DFT results

PdRh2Te4 (C2/m, #12)
functional: r2SCAN meta-GGA
resistivity–mean free path product along the worst axis: 32.2 ×10⁻¹⁶ Ω m²

Sc6RhAg5 (Cmmm)
functional: r2SCAN meta-GGA
resistivity–mean free path product along the worst axis: 15.7 ×10⁻¹⁶ Ω m²